First-principles data

compound, symmetry, case, method, remark, result, measured
Y3ScAl4, Im-3m, -, SevenNet-0 (machine-learned potential), -, enthalpy of formation -0.43 eV atom⁻¹, -
MgIn3Sn2, Cmmm, "(010) surface, 21.4 Å film", DFT (r2SCAN), -, average distance from each atom to its closest neighbor 3.176 angstrom; film thickness (nucleus to nucleus) 19.00 angstrom; minimum nearest-neighbour distance 3.071 angstrom, -
Sc₄ZrAg₃, P4/mmm, -, SOGGA11, -, electronic density of states near the Fermi level (within about 0.4 eV) 1.060 states/eV per atom, -
K₃Na₂I₅, Immm, "sulfur atom occupying an iodine lattice site (SI) (next to 4 K and 2 Na), 1 of 15 replaced", MACE-MPA-0 (machine-learned potential), -, energy of substitution 1.85 eV, -
NiBiTe, Pmn2₁, -, hybrid DFT (HSE06), -, electronic density of states near the Fermi level (within about 0.4 eV) 0.421 states/eV per atom, -
HfRu₂Si₂, I4/mmm, -, hybrid DFT (HSE06), -, electronic density of states near the Fermi level (within about 0.4 eV) 0.260 states/eV per atom, -
NbCoTe₂, P3m1, "ultrathin sheet, 1L", TM, -, theoretical E_gap 0.41 eV, -
rhombohedral Mn₅Al₈, -, -, DFT (PBEsol), -, enthalpy of formation -0.21 eV atom⁻¹, formation enthalpy = -40.8 kcal/mol (298 K)
Sr₂NiCu, -, "(10-10)-oriented film, thickness ≈ 7 Å, indices referred to the ordered cell", hybrid DFT (HSE06), -, vacuum work function 2.81 eV, -
Au3Ag, P63/mmc, -, MS0, -, electronic density of states near the Fermi level (within about 0.2 eV) 0.300 states/eV per atom, -
U₂Ni₂In, P4/mbm, -, DFT (r2SCAN), -, electronic density of states near the Fermi level (within about 0.4 eV) 1.282 states/eV per atom; maximum local spin moment 1.949 μ_B, -
Hf₅ZrCO₂, Cm, -, SevenNet-0 (machine-learned potential), -, volume 15.8 Å³/atom, -
LaIr₂Al₃, Cmcm, "neutral lanthanum-on-iridium antisite defect (LaIr), supercell of 24 atoms", DFT (r2SCAN), -, mean outward displacement of first-shell atoms from the defect site 0.093 angstrom; maximum host-atom displacement 0.567 angstrom, -
Ga₃Al₄PAs₆, Cm, "germanium atom occupying a gallium lattice site (GeGa) (next to 2 As and 2 P), 1 of 6 replaced", DFT-LDA, doubtful: it includes the strain energy of another functional's geometry, energy of substitution 1.34 eV, -
Y3Al, Pm-3m, -, hybrid DFT (HSE06), doubtful: it includes the strain energy of another functional's geometry, enthalpy of formation -0.20 eV atom⁻¹, -
chalcopyrite copper gallium sulfide, -, "iron atom occupying a gallium lattice site (FeGa), 1 of 8 replaced", AK13, doubtful: the result may have an error that comes from the set-up or the analysis, theoretical widest band gap in the vicinity of the Fermi level 0.675 eV, "undoped CuGaS2 (chalcopyrite, I-42d): band gap = 2.43 eV (300 K)"
ZrV2, P63/mmc, -, DFT (r2SCAN), -, theoretical E_gap 0.00 eV, "ZrV2 (Fd-3m): band gap = 0 eV (a metal, no gap)"
calcium fluoride, Pnma, "neutral fluorine self-interstitial (Fᵢ), 48-atom simulation cell, Ca-rich chemical potentials", DFT (PBEsol), -, E_f 7.16 eV, -
V₂CdCl₆, C2/m, "ultrathin sheet, number of layers: 2", DFT (r2SCAN), not the ground state, magnetization M 0.67 μB per atom, -
KNa2P, Pmmn, "(100) surface, 19.6 Å film", DFT-LDA, doubtful: it includes the strain energy of another functional's geometry, specific surface energy 0.50 J/m2, -
IrAl₃, P6₃/mmc, -, DFT (r2SCAN), -, electronic density of states near the Fermi level (within about 0.4 eV) 0.194 states/eV per atom, -
FeCo₃Ni₂, C2/m, -, DFT (PBEsol), -, volume 10.5 Å³/atom, -
Nb₂Ni₂GeSi(0 1 0) surface, Pmc2₁, 7.1 Å thick film, r2SCAN+rVV10, -, electronic density of states near the Fermi level (within about 0.2 eV) 0.901 states/eV per atom, -
MgSc₃Ru₂, P4/mmm, "iridium atom occupying a ruthenium lattice site (IrRu), 1 of 8 replaced", AM05, doubtful: it includes the strain energy of another functional's geometry, energy of substitution -1.02 eV, -
Pb₆SnS₇, Immm, "arsenic atom occupying a sulfur lattice site (AsS) (site 4 of 4), 1 of 14 replaced", DFT (r2SCAN), -, "a 4.188 angstrom; lattice parameter b 5.919 angstrom; c lattice constant 29.72 angstrom; ⟨dNN⟩ (dopant site, 6-fold coordination) 2.941 angstrom; relative change in volume per atom -0.225 %", -
Ge₈S₃Se₃Te₂, Cm, "aluminum atom occupying a germanium lattice site (AlGe) (site 2 of 6), 1 of 16 replaced", r2SCAN+rVV10, -, M_tot per cell 1 μ_B; maximum local spin moment 0.243 μ_B, -
Ga2GeO5, Pnnm, "C substituting for Ga (5-fold site), 1 in 8", DFT (r2SCAN), -, a 8.020 angstrom; lattice parameter b 8.530 angstrom; c lattice constant 5.848 angstrom; relative change in volume per atom 1.333 %, -
GaAl₅PAs₅, Pmm2, -, DFT (PBEsol), -, theoretical widest band gap in the vicinity of the Fermi level 1.276 eV; theoretical ε(lowest unoccupied) − ε(highest occupied) 1.276 eV, -
YNbN₂(1 0 0) surface, Pnma, 5.6 Å thick film, SevenNet-0 (machine-learned potential), -, specific surface energy 1.79 J/m2, -
Ca5Pd4Au, P4/mmm, -, PET-OMAD-S (machine-learned potential), -, K0 59 GPa, -
Sr₂GeTe₄, Ama2, "neutral missing germanium atom (VGe), supercell of 28 atoms", hybrid DFT (HSE06), -, mean outward displacement of first-shell atoms from the defect site -0.460 angstrom; maximum host-atom displacement 2.870 angstrom, -
K₄ThO₄, C2/m, -, SevenNet-0 (machine-learned potential), -, Voigt–Reuss–Hill shear modulus 16.81 GPa; Hill-averaged Young's modulus 42.20 GPa; isotropic Poisson ratio (VRH) 0.255; polycrystalline P-wave velocity 3.663 km/s; transverse acoustic velocity vT in polycrystalline form 2.100 km/s; elastic Debye temperature θD 248.3 K, -